[r²SCAN] Pd5InAl2 (Cmmm, No. 65): shear modulus = 56 GPa, Young's modulus = 151 GPa
[r2SCAN+U] Ba3VO5 (P4/ncc, No. 130): shear modulus = 32 GPa, Young's modulus = 82 GPa
[r²SCAN] Be15WS16 (I-43m, No. 217): volume = 14.9 Å³/atom
[r²SCAN] CuZn35O36 (P3m1, No. 156): formation energy = -1.60 eV/atom
[r²SCAN] AlF3 (Pm-3m), (210) surface: ionization energy = 9.95 eV
[HSE] Rb3LaSb2O6 (P-3m1, No. 164): volume = 21.7 Å³/atom
[r²SCAN] double perovskite Sr2YOsO6: shear modulus = 73 GPa, Young's modulus = 189 GPa
[r2SCAN, against HSE06's band edges] YAM (Y4Al2O9), Mn_Al: defect's donor level, below the conduction-band bottom = 3.35 eV, defect's acceptor level, above the valence-band top = 3.44 eV, defect's deepest level, from the nearer band edge = 2.69 eV, peak of the defect's emission = 1.99 eV, defect's classical barrier to capture = 0.73 eV
[HSE] Na5AuO3 (C2/m, No. 12): calculated band gap = 3.52 eV
[r²SCAN] TaMn2B4 (001) (Immm, No. 71) (remark: on (001), nearest to Mn): barrier to splitting gaseous H2 in r2SCAN = 0.3 eV, transition-state energy for splitting H2 in r2SCAN = 0.30 eV, energy of H2's fragments side by side in r2SCAN = 0.13 eV
[r²SCAN] Zn15IrO12S4 (Cm, No. 8) (remark: the magnetic order is undecided): largest atomic moment = 0.48 μB, magnetisation = 0.03 T, lead of parallel spins over the best other order = -2 meV per magnetic atom
[the study of a defect in DD-RSH-CAM (with r2SCAN+rVV10's lattice and size correction)] InSiTe3 (P-31m), interstitial Se: defect's donor level by DD-RSH-CAM, below the conduction-band bottom = 0.47 eV, defect's deepest level by DD-RSH-CAM, from the nearer band edge = 0.50 eV
[r²SCAN] ThRh3B (Pm-3m): volume = 15.4 Å³/atom
[r²SCAN] ThRh2Si2 (105) (I4/mmm, No. 139): work function = 3.70 eV
[r²SCAN] Ca7TiN6 (Ibam, No. 72): volume = 16.4 Å³/atom
[r²SCAN] Co3Ga (P63/mmc, No. 194): energy of the cheapest swap of two unlike atoms = 0.04 eV
[r²SCAN] PtAs (P-3m1, No. 164), C_i: binding energy of one added C atom = -3.31 eV, volume that one added C atom takes up = 8.5 Å³, change of the cell's net moment with one C atom added = 0.00 μB
[r²SCAN] Sr2ZnTeO6 (20-1) (C2/m, No. 12) (remark: perhaps lowered by a distortion): surface energy = 1.12 J/m2
[r2SCAN+rVV10] NiAs-type ZrTe (10-10): surface energy = 1.05 J/m2
[AMSET in r2SCAN with spin-orbit coupling] BaCaSi (Pnma), temperature: 300, carriers: electrons, doping: 19: mobility of electrons at 300 K by AMSET = 114 cm²/(V s), Seebeck coefficient with 10¹⁹ electrons per cm³ at 300 K by AMSET = -164 μV/K, peak power factor with electrons at 300 K by AMSET = 7.4 μW/(cm K²)
[HSE] MgGeAs2 (I-42d): calculated band gap = 1.51 eV
[r²SCAN] Mg2RhIn5 (P4/mmm, No. 123): net magnetic moment = 0.00 μB/atom
[G0W0 with spin-orbit coupling] tetragonal TlInTe2 (I4/mcm): calculated band gap = 1.10 eV; vs measured: band gap = 0.86 eV (indirect)
[HSE] Zn2TeSe (P-4m2, No. 115): calculated least direct gap = 1.99 eV; vs measured: ZnSe0.5Te0.5 (alloy, F-43m): band gap = 2.3 eV
[DD-RSH-CAM with spin-orbit coupling] Al2HfO5 (Cmcm, No. 63): calculated excess of the least direct gap over the band gap by DD-RSH-CAM = 0.00 eV
[r²SCAN] ScPt2Pb (Fm-3m, No. 225): formation energy = -0.71 eV/atom
[the study of adsorption in HSE06 (starting from r2SCAN's structures)] Zr4Pd2N (Fd-3m), (111) surface: adsorption energy of CO by HSE06 = -3.24 eV
[r²SCAN] HfTiN (Imma, No. 74): volume = 14.1 Å³/atom
[r²SCAN] Au2SnF8 (C2/m, No. 12): shear modulus = 8 GPa, Young's modulus = 21 GPa
[r2SCAN+U] Ga4V2O9 (C2/m): density = 5.40 g/cm³, energy above competing phases = 5 meV/atom
[r²SCAN] Fe2TiGa (Fm-3m), (210) surface (remark: perhaps lowered by a distortion): surface energy = 1.87 J/m2
[r²SCAN] W8Cr (I4/mmm, No. 139): bulk modulus = 312 GPa